Simulation summary

crystal; symmetry; case; functional; result
silver copper iodide (AgCu2I4); P-42m; (001) in-plane biaxial strain of +2.4%; DFT-r2SCAN; "energy relative to the unstrained cell 2.883 meV/atom; mean in-plane stress, positive in tension 0.586 GPa"
Sc4AsSe3; Cmmm; -; DFT-r2SCAN; longest distance from Se to its first shell of neighbours 2.821 Å
BaLaIr2Ge2; P4mm; -; PET-OMAD-S (machine-learned potential); "elastic constant C44 28.56 GPa; Poisson's ratio (Hill average) 0.243; longitudinal speed of sound in a polycrystal 3.542 km/s; transverse speed of sound in a polycrystal 2.063 km/s; elastic Debye temperature 235.1 K"
ZnSn; C2/m; -; DFT-PBEsol; volume 21 Å³ per atom